According to PBEsol, Sb_Pt (next to 6 S) in a sheet of Pt3SeS5 (on 1 of 9 sublattice sites) (remark: doubtful) has an ionization energy of 4.58 eV.
According to r2SCAN, Sc substituting for Ba in Ruddlesden-Popper Ba2SnO4 [I4/mmm] (1 in 10) (remark: doubtful: a missing or small moment may come from starting with too little spin, or none) has a computed gap between filled and empty levels of 0.000 eV.
At the HSE06 level, BaCaIrZn6 [P3m1] shows a density of states within about 0.4 eV of the Fermi level of 0.377 states/eV per atom.
At the r2SCAN+D3(BJ)-ATM level, a sheet of GeBiTe3 [P-31m] (3 layers) shows an ionization energy of 5.16 eV.
According to rSCAN, a (110)-oriented IrBaCsH6 surface [F-43m] (8.8 Å thick film) has a computed smallest direct gap of 2.746 eV.
According to MVS, a (100)-oriented Ag5SrSe4 surface [Immm] (8.4 Å thick film) has an ionization energy of 4.76 eV.
According to HSE06, Th4N2Bi2SO [C222] (remark: doubtful: it includes the strain energy of another functional's geometry) has an energy of mixing from Th2NBiO and Th2NBiS in the I-4m2 structure of -25.58 meV/atom.
At the MS0 level, Ag_Ru in Ru2ZrBa3O9 [P6_3/mmc] (on 1 of 4 sublattice sites) shows a density of states within about 0.4 eV of the Fermi level of 0.448 states/eV per atom.
According to r2SCAN+D3(BJ)-ATM, V_Sc^0 (next to 6 S) in Sc4SbS3 [P6_3/mmc] (calculated in a cell of 48 atoms) has a density of states within about 0.4 eV of the Fermi level of 0.451 states/eV per atom.
According to HSE06, Hg2ZnSe2Te [P1] (remark: doubtful: it includes the strain energy of another functional's geometry) has an energy of mixing from Hg3Se2Te and Zn3Se2Te in the P31m structure of 10.23 meV/atom.
According to r2SCAN+SOC, S_C (next to 6 Ti) in Ti4HfC2N3 [R3m] (on 1 of 8 sublattice sites) has a density of states within about 0.4 eV of the Fermi level of 0.335 states/eV per atom.
According to PBEsol+DMFT, Se_P in Ni5CrP [P4/mmm] (on 1 of 4 sublattice sites) has a largest lasting moment of a d shell in the paramagnet of 3.350 μB and a largest instantaneous moment of a d shell of 3.645 μB.